Simulation summary

Task: estimate the r2SCAN result for a V_O + SH complex near the a-SiO2/a-InGaZnO4 interface (0.8 Å into the a-InGaZnO4 from interface 1) (remark: one site in one model; a lower structure may be missing; the passivant doesn't stay bonded at the defect; includes a wider rearrangement of the stack; an unsure charge correction; not checked against measurements).
Answer: passivation reaction energy (negative if exothermic) exchanging atoms with orthorhombic S8 and H2 molecules (Fermi level at mid-gap of amorphous InGaZnO4) -2.04 eV and reaction energy for passivating the defect with H2S and liberating 1/2 H2, Fermi level at the middle of the amorphous InGaZnO4 band gap (exothermic negative) -1.76 eV